Crystal, Case, Method, Remark, Result
amorphous Ga2O3, "Ga atom (with a share of the trapped electrons; neighbours O at 1.89, 1.92 and 1.98 Å; nearest metal Ga at 2.50 Å; 4.75 Å from the defect) at interstitial H (charge -1; as a hydroxyl; nearest metals Ga at 2.4 Å, Ga at 2.4 Å, Ga at 2.9 Å, Ga at 3.3 Å and Ga at 3.4 Å)", r2SCAN, such values missed their lab check; a learned potential made the glass; metals trap two of the electrons; includes a lasting rearrangement of the glass, quadrupole coupling C_Q of ⁷¹Ga -32.9 MHz; field-gradient asymmetry η 0.40
amorphous gallium-zinc oxide (5:1 Ga:Zn), "Ga atom (bonded to 4 O; 3.31 Å from the defect) at an O vacancy with one H 2.9 Å away (charge -1; as H on metal; the missing O was bonded to 3 Ga; the metals nearest to the vacant site are Ga at 1.6 Å, Ga at 1.6 Å, Ga at 2.1 Å, Ga at 3.4 Å and Ga at 3.4 Å)", r2SCAN, such values missed their lab check; a learned potential made the glass; metals trap two of the electrons, quadrupole coupling C_Q of ⁷¹Ga 11.4 MHz; field-gradient asymmetry η 0.74
"amorphous multicomponent oxide with In, Ga and Zn cations in a mole ratio of 2:3:1", "Ga atom (bonded to 5 O; 3.95 Å from the defect) at interstitial H (charge -1; as a hydroxyl; nearest metals Ga at 2.3 Å, Zn at 2.5 Å, In at 2.6 Å, Ga at 3.1 Å and In at 3.1 Å)", LAK on r²SCAN geometries, "such values missed their lab check; a learned potential made the glass; metals trap two of the electrons, and in HSE06 such forms are almost never as stable as charge +1; includes a lasting rearrangement of the glass", quadrupole coupling C_Q of ⁷¹Ga 12.9 MHz
"amorphous multicomponent oxide with In, Ga and Zn cations in a mole ratio of 1:2:1", "Ga atom (bonded to 4 O; 2.88 Å from the defect) at interstitial H (charge -1; as H on metal; nearest metals Ga at 1.6 Å, Ga at 2.7 Å, Ga at 2.9 Å, Zn at 3.2 Å and Zn at 3.4 Å)", HSE06 on r²SCAN geometries, such values missed their lab check; a learned potential made the glass; usually not the lowest form at this charge, quadrupole coupling C_Q of ⁷¹Ga 19.3 MHz
amorphous indium-gallium oxide (2:1 In:Ga), "Ga atom (bonded to 5 O; to 4 O without the defect; 2.80 Å from the defect) at an O vacancy holding two H (charge 0; as two H on metals; the missing O was bonded to 2 In and 2 Ga; nearest metals In at 1.9 Å, Ga at 2.1 Å, In at 2.1 Å, Ga at 2.9 Å and Ga at 3.4 Å)", HSE06 on r²SCAN geometries, such values missed their lab check; a learned potential made the glass; includes a lasting rearrangement of the glass, quadrupole coupling C_Q of ⁷¹Ga 30.3 MHz
"amorphous multicomponent oxide with In, Ga and Zn cations in a mole ratio of 1:4:1", "Ga atom (bonded to 4 O; 2.77 Å from the defect) at an O vacancy holding two H (charge +2; as one H on metal and a hydroxyl; the missing O was bonded to 1 In, 1 Ga and 1 Zn; nearest metals Ga at 2.1 Å, Zn at 2.2 Å, In at 2.7 Å, Ga at 2.8 Å and Zn at 3.1 Å)", r2SCAN, such values missed their lab check; a learned potential made the glass, quadrupole coupling C_Q of ⁷¹Ga 13.6 MHz; field-gradient asymmetry η 0.63
amorphous indium-gallium oxide (1:5 In:Ga), "Ga atom (neighbours O at 1.76, 1.82, 1.85 and 1.88 Å; nearest metal Ga at 3.05 Å; 2.88 Å from the defect) at an O vacancy (charge +2; the missing O was bonded to 2 Ga; nearest metals Ga at 2.7 Å, Ga at 2.7 Å, Ga at 2.9 Å, Ga at 2.9 Å and Ga at 3.4 Å)", HSE06 on r²SCAN geometries, "such values missed their lab check; a learned potential made the glass; includes a lasting rearrangement of the glass; the sign means little, as η is near 1", quadrupole coupling C_Q of ⁷¹Ga -18.5 MHz; field-gradient asymmetry η 0.97
amorphous gallium-zinc oxide (1:5 Ga:Zn), "Ga atom (bonded to 5 O at 1.85 to 2.21 Å), quenched sample no. 6, free of defects", r2SCAN, such values missed their lab check; a learned potential made the glass, quadrupole coupling C_Q of ⁷¹Ga 15.2 MHz; field-gradient asymmetry η 0.80
amorphous Ga-Zn oxide (Ga:Zn = 1:1), "Ga atom (bonded to 4 O; 3.93 Å from the defect) at an O vacancy (charge +2; the missing O was bonded to 2 Ga and 1 Zn; nearest metals Ga at 2.0 Å, Ga at 2.4 Å, Zn at 2.7 Å, Ga at 3.5 Å and Ga at 3.7 Å)", LAK on r²SCAN geometries, such values missed their lab check; a learned potential made the glass, quadrupole coupling C_Q of ⁷¹Ga 24.9 MHz
amorphous In-Ga oxide (In:Ga = 3:1), "Ga atom (bonded to 4 O at 1.80 to 1.88 Å), defect-free, quenched sample 7", HSE06 on r²SCAN geometries, such values missed their lab check; a learned potential made the glass, quadrupole coupling C_Q of ⁷¹Ga 18.5 MHz
"amorphous multicomponent oxide with In, Ga and Zn cations in a mole ratio of 3:2:1", "Ga atom (bonded to 4 O at 1.83 to 1.93 Å), quenched sample no. 3, free of defects", HSE06 on r²SCAN geometries, such values missed their lab check; a learned potential made the glass, quadrupole coupling C_Q of ⁷¹Ga 22.0 MHz
amorphous gallium-zinc oxide (1:2 Ga:Zn), "Ga atom (bonded to 5 O; 3.76 Å from the defect) at an O vacancy (charge +2; the missing O was bonded to 4 Zn; nearest metals Zn at 1.9 Å, Zn at 2.1 Å, Zn at 2.4 Å, Zn at 3.0 Å and Zn at 3.3 Å)", r2SCAN, such values missed their lab check; a learned potential made the glass, quadrupole coupling C_Q of ⁷¹Ga 20.9 MHz; field-gradient asymmetry η 0.35
amorphous Ga-Zn oxide (Ga:Zn = 2:1), "Ga atom (bonded to 4 O; 1.90 Å from the defect) at an O vacancy (charge +2; the missing O was bonded to 2 Ga and 1 Zn; nearest metals Ga at 1.9 Å, Ga at 2.1 Å, Zn at 2.5 Å, Ga at 3.4 Å and Ga at 3.5 Å)", LAK on r²SCAN geometries, such values missed their lab check; a learned potential made the glass, quadrupole coupling C_Q of ⁷¹Ga 17.0 MHz
"amorphous multicomponent oxide with In, Ga and Zn cations in a mole ratio of 5:1:6", "Ga atom (bonded to 4 O; 1.76 Å from the defect) at an O vacancy (charge +2; the missing O was bonded to 2 In and 1 Ga; nearest metals Ga at 1.8 Å, In at 2.4 Å, In at 2.6 Å, Zn at 3.2 Å and In at 3.5 Å)", LAK on r²SCAN geometries, such values missed their lab check; a learned potential made the glass, quadrupole coupling C_Q of ⁷¹Ga -14.6 MHz
amorphous indium-gallium oxide (1:1 In:Ga), "Ga atom (bonded to 4 O; to 5 O without the defect; 2.96 Å from the defect) at an O vacancy holding two H (charge +2; as one H on metal and a hydroxyl; the missing O was bonded to 2 In and 2 Ga; nearest metals Ga at 2.0 Å, In at 2.3 Å, Ga at 2.3 Å, In at 3.0 Å and In at 3.3 Å)", LAK on r²SCAN geometries, "such values missed their lab check; a learned potential made the glass; the sign means little, as η is near 1", quadrupole coupling C_Q of ⁷¹Ga 30.6 MHz
amorphous In-Ga oxide (In:Ga = 1:2), "Ga atom (bonded to 4 O; 2.37 Å from the defect) at interstitial H (charge -1; as a hydroxyl; nearest metals Ga at 2.4 Å, In at 2.6 Å, Ga at 2.7 Å, Ga at 2.8 Å and Ga at 3.1 Å)", LAK on r²SCAN geometries, "such values missed their lab check; a learned potential made the glass; metals trap two of the electrons, and in HSE06 such forms are almost never as stable as charge +1; includes a lasting rearrangement of the glass", quadrupole coupling C_Q of ⁷¹Ga -29.2 MHz